β-PdZn (100) surface in No. 123, a half layer of Zn termination above Pd | r2SCAN meta-GGA | outer atoms move out from slab middle (Zn): -0.10 Å
m-ZrO2, (Cl_O–Al_Zr) defect complex | r2SCAN meta-GGA | binding energy (positive if they attract) (Al_Zr(-1) + Cl_O(+1) → Al_Zr–Cl_O(0)): 1.65 eV